First-principles data

With DFT-HSE06, we obtain for the (001) facet of BaSn₂O₃ (Imma, no. 74) (thickness t = 5.1 Å) an electron affinity of 2.60 eV.

Calculations on the (110) facet of RhNi₄ (I4/m, no. 87) (thickness t = 7.9 Å) with DFT (LDA) (remark: doubtful: it includes the strain energy of another functional's geometry) yield a specific surface energy of 3.29 J/m^2.

With DFT-PBEsol, we obtain for Mg3PtAl3Ge2 (P-62m) a D(E) averaged from about 0.2 eV below to about 0.2 eV above EF of 0.201 states/eV per atom, an isotropic shear modulus μ (Hill approximation) of 44.65 GPa, a Hill Young's modulus EH of 114.1 GPa, an elastic constant C11 of 147.4 GPa, an elastic constant C12 of 46.84 GPa and an elastic constant C13 of 60.89 GPa.

With DFT-PBEsol, we obtain for a V_Al⁰ center (4-fold site) in Y₂AgZn₄Al₃ (P4̄m2, no. 115) (30-atom cell, chemical potentials of the pure elements) (remark: doubtful) an E_form of 1.38 eV.

With MACE-MPA-0 (machine-learned potential), we obtain for Ba₂RuO₂Se₂ (C2/m, no. 12) an isotropic shear modulus μ (Hill approximation) of 21.78 GPa, a Hill Young's modulus EH of 56.51 GPa and a Poisson's ratio νH in the Hill approximation of 0.297.

Calculations on Al substituting for W in tetragonal WO3 (P4/ncc) (1 in 8) with DFT-HSE06 yield a calculated energy gap between occupied and unoccupied states of 0.577 eV, a total spin magnetic moment of the cell of 3 μB and a highest spin magnetic moment among all atomic sites of 1.224 μB.

With HISS, we obtain for a neutral P-on-As antisite (next to 3 Ga and 1 In) in InGa2PAs2 (Cm) (36-atom cell) a calculated largest Eg near the Fermi energy of 1.577 eV and a calculated energy gap between occupied and unoccupied states of 1.577 eV.

Calculations on a Hᵢ⁰ center in W₂TiMoS₈ (P3m1, no. 156) (48-atom cell, chemical potentials of the pure elements) with PET-OMAD-S (machine-learned potential) (remark: doubtful: it includes the strain energy of another functional's geometry) yield an E_form of -0.06 eV.

With HISS, we obtain for the (0001) facet of NiGeO₃ (R3̄, no. 148) (thickness t = 4.5 Å) a calculated E_gap of 5.53 eV.

Calculations on the (010) facet of In₂MnTeO₈ (Cmmm, no. 65) (thickness t = 10.4 Å) with PET-OMat-S (machine-learned potential) yield a specific surface energy of 0.39 J/m^2.

With PET-OMat-S (machine-learned potential), we obtain for Pt5Ni4 (I4/mmm) (remark: without LO-TO splitting) a highest Γ-point phonon frequency of 206 cm-1.

With DFT-HSE06, we obtain for vanadium on the W site in Nb₅WC₃ (P3m1, no. 156) (1-in-4 replacement) a substitution energy E_sub of -0.62 eV.